DFT results

Ag (space group Fm-3m), (111) surface, 16.4 Å film by PBE+D3 (remark: doubtful: it includes the strain energy of another functional's geometry) → specific surface energy 1.38 J/m2 [experiment: Ag (Fm-3m): mean surface energy = 1.12 J/m² (polycrystal)]
ordered BiSbSe$_{1.5}$Te$_{1.5}$ (space group Pm, No. 6), 2D slab, 2 layers by PBE+D3(BJ) (remark: doubtful) → ionization energy 5.39 eV
ordered Mg$_{0.375}$Zn$_{0.625}$S (space group Pm, No. 6) by LDA → average volume per atom 19.8 Å³/atom
Pb$_3$Zn$_6$La$_2$Si (space group P-6m2, No. 187) by PBEsol → formation enthalpy -0.04 eV atom⁻¹
GaK$_3$P$_2$ (space group C2/c, No. 15), (110) surface plane, 21.8 Å film by HSE06@PBE → EA 2.22 eV
ordered Mg$_{0.4}$Zn$_{0.6}$S$_{0.8}$Se$_{0.2}$ (space group R3m, No. 160) by HSEsol → theoretical widest band gap in the vicinity of the Fermi level 2.849 eV, theoretical E$_{gap}$ (HOMO-LUMO) 2.849 eV
Zn$_2$NiCu (space group P4/mmm, No. 123) by PET-OMat-S (machine-learned potential) → average volume per atom 12.4 Å³/atom
SnSiO4 (space group Cmmm), (010) surface, 16.1 Å film by PBEsol → ionization energy 7.19 eV
Hf2ZrS2Se4 (space group Cm), As substituting for Se (site 4 of 4), 1 in 12 by optB88-vdW (remark: doubtful: it includes the strain energy of another functional's geometry) → substitution energy E$_{sub}$ 2.11 eV
1T-HfSe$_2$ (space group P-3m1, No. 164) by PBE+D3(BJ) → lattice parameter a 3.727 Å, unit-cell parameter c 6.084 Å [experiment: a = 3.744 Å (CdI2 type)]
wolframite-type TaScO$_4$, (010) surface plane, 11.4 Å film by HSEsol → EA 2.58 eV
LiAlF4, (110) film, about 9 Å thick, with Br for the outermost F by r2SCAN → ionization energy 7.72 eV
wurtzite CdO, (11-20) surface plane, 5.5 Å film by PBE+D3 → EA 4.85 eV
RhSi (space group P2$_1$/c, No. 14), (010) surface plane, 6.9 Å film by PBE → specific surface energy 1.68 J/m2
wurtzite CuCl, (10-10) surface plane, 16.6 Å film by PBEsol → EA 4.35 eV
GeBi$_2$Sb$_2$Te$_7$ (space group P3m1, No. 156) by HSE06 → theoretical widest band gap in the vicinity of the Fermi level 0.452 eV, theoretical E$_{gap}$ (HOMO-LUMO) 0.452 eV
NbZrHfN$_3$ (space group I4mm, No. 107) by r2SCAN+SOC → mean density of states in a window of roughly ±0.4 eV centred on E$_F$ 0.320 states/eV per atom
HfTiO4 (space group C2/m), (100) surface, 10.0 Å film by PBEsol → theoretical VBM–CBM gap 2.00 eV [experiment: HfTiO4 (orthorhombic, Pbcn): optical gap = 3.42 eV (film, as deposited, indirect allowed transition, XPS Hf:Ti 0.48:0.52, optical absorption)]
SnTiSrBaO$_6$ (space group Pmm2, No. 25) by RPBE (remark: doubtful: it includes the strain energy of another functional's geometry) → formation enthalpy -2.39 eV atom⁻¹
ordered In$_{0.25}$Ga$_{0.75}$S (space group P3m1, No. 156), chlorine-on-sulfur substitution (site 1 of 4), 2.78% Cl by PBE+D3(BJ) (remark: doubtful: the moment doesn't fit the electron count, so bands are partly filled on this k-mesh) → net spin magnetisation per cell 0.737 μB, maximum local spin moment 0.016 μB
ordered GeSe$_{0.5}$Te$_{0.5}$ (space group Cm, No. 8), (010) surface plane, 10.1 Å film by r2SCAN → average distance from each atom to its closest neighbor 2.571 Å, film thickness t from the outermost nuclear positions 8.242 Å, minimum interatomic distance 2.375 Å
orthorhombic Mo$_2$C, (001) surface plane, 7.8 Å film by LDA → vacuum work function 4.00 eV [experiment: Mo2C (phase not stated): work function = 4.74 eV]
AlAs, (10-10)-oriented film, about 14 Å thick by PBEsol+D3 → ionization energy 5.36 eV
SnMg$_2$S$_3$ (space group P-3m1, No. 164), (10-10) surface plane, 9.8 Å film by optB86b-vdW → ionization energy 4.42 eV
Co$_6$TiGe$_6$ (space group P6/mmm, No. 191), (10-11) surface plane, 7.6 Å film by LDA → mean density of states in a window of roughly ±0.2 eV centred on E$_F$ 0.850 states/eV per atom
orthorhombic GeS (space group Pnma, No. 62) by rVV10 (remark: doubtful) → CBM effective mass 0.57 m0
CoNiB2 (space group Pmn21), (100) surface, 7.4 Å film by LDA → mean density of states in a window of roughly ±0.2 eV centred on E$_F$ 0.621 states/eV per atom
Si2GeN4 (space group P21/m) by LDA (remark: doubtful: it includes the strain energy of another functional's geometry) → energy of mixing ΔE$_{mix}$ (reference states: Si$_3$N$_4$ and Ge$_3$N$_4$, both in space group P63/m) 8.518 meV per atom
KH2N (space group P42/ncm) by PBEsol → theoretical VBM–CBM gap 2.48 eV
sinoite (Si$_2$N$_2$O), (010) surface plane, 11.0 Å film by LDA → EA 3.71 eV
ScCu (space group Cmcm, No. 63), (010) surface plane, 14.8 Å film by PBEsol → specific surface energy 1.29 J/m2
AlMoTi$_2$ (space group Fm-3m, No. 225), (110) surface plane, 6.7 Å film by PBEsol → vacuum work function 4.55 eV